We ran HISS on the neutral Sn self-interstitial in ordered BaMg2Sn1.5Ge0.5 (space group P-4m2) (30-site supercell) and found that its density of states N(E) averaged over approximately E_F ± 0.4 eV is 0.180 states/eV per atom.

We ran r2SCAN on a neutral Co vacancy defect in Ag3CuCo2Sn2 (space group R-3m) (32-site supercell) and found that its density of states N(E) averaged over approximately E_F ± 0.4 eV is 0.439 states/eV per atom, its DOS spin polarization near E_F is -31.78 % and its largest on-site spin moment is 1.584 μ_B.

When Sb substituting for Ge in Ni5SnGe (space group P4/mmm) (1 in 4) is calculated with r2SCAN (remark: doubtful: the average over energy may be far from the value at the Fermi level itself, and can even change the other way), the density of states N(E) averaged over approximately E_F ± 0.4 eV is 0.409 states/eV per atom.

We ran r2SCAN on MnPtCu2 (space group I4/mmm) and found that its density of states N(E) averaged over approximately E_F ± 0.4 eV is 0.341 states/eV per atom, its DOS spin polarization near E_F is -15.82 % and its largest on-site spin moment is 4.071 μ_B.